{"compound": "AuCaP", "space_group": "P63/mmc", "method": "r2SCAN with spin-orbit coupling", "band gap calculated with r2SCAN including spin-orbit coupling [eV]": 0.00, "topological E_g (r2SCAN) [eV]": 0.00}
{"compound": "BaNbTe3", "space_group": "P63/mmc", "method": "r2SCAN meta-GGA", "flat-surface solar absorptance [%]": 61, "plasmonic quality factor −ε_1/ε_2 at 633 nm": 0.00, "R at 633 nm [%]": 37, "luminous transmittance in daylight (10 nm film) [%]": 56}